First-principles data

Zn2HfSnO6 (R3, no. 146) (+1.6% equibiaxial strain in (11-20)) was studied in PBEsol, where its electron effective mass m* equals 0.28 m0.